Crystal, Symmetry, Case, Theory, Remark, Result
CaMg6Zn6, "P6/mmm, #191", "lead substitutional on magnesium (15-fold site), site fraction 1/18", AM05, -, density of states within about 0.4 eV of the Fermi level 0.334 states/eV per atom
FeGa, "R-3m, #166", -, HSE06, -, density of states within about 0.4 eV of the Fermi level 0.323 states/eV per atom; spin polarisation near the Fermi level -20.56 %; largest spin moment on one atom 3.008 μB
WMo2Al, "Fm-3m, #225", "mercury substitutional on aluminum, doped with 12.5% mercury", PBEsol, -, density of states within about 0.4 eV of the Fermi level 0.822 states/eV per atom
Ba2PdCu3Sb4, C222, -, HSEsol, doubtful, density of states within about 0.4 eV of the Fermi level 0.309 states/eV per atom